Simulation summary

[DFT-PBEsol] w-BN(10-10) surface in P63mc, slab thickness = 15.5 Å: conduction band minimum below the vacuum level = 2.7 eV; vs experiment: BN (cubic, F-43m): electron affinity -0.3 eV
[revPBE+D3(BJ)] BiSbTe3 in R3m, isolated sheet, 3 ML (remark: doubtful): conduction band minimum below the vacuum level = 4.3 eV